Compound	System	Functional	Result
layered hexagonal polymorph of Al₀.₆₇Sc₀.₃₃N (kept unbuckled) containing 8.33% titanium in its cation sublattice and 8.33% carbon in its anion sublattice	zero stress, one Al₂₈Sc₁₆Ti₄C₄N₄₄ special quasirandom structure (SQS)	r2SCAN+rVV10	effective coordination number around Al 4.5; mean interatomic distance from Al to its bonded neighbors 1.984 Å; effective coordination number around Sc 4.8; mean interatomic distance from Sc to its bonded neighbors 2.120 Å; effective coordination number around Ti 4.7; mean interatomic distance from Ti to its bonded neighbors 2.027 Å
ZB AlN containing 8.33% calcium and 8.33% tin (cation basis)	zero stress, one Al₄₀Ca₄Sn₄N₄₈ special quasirandom structure (SQS)	r2SCAN+rVV10	effective coordination number around Al 4.0; mean interatomic distance from Al to its bonded neighbors 1.901 Å; effective coordination number around Sn 4.0; mean interatomic distance from Sn to its bonded neighbors 2.055 Å; effective coordination number around Ca 4.0; mean interatomic distance from Ca to its bonded neighbors 2.244 Å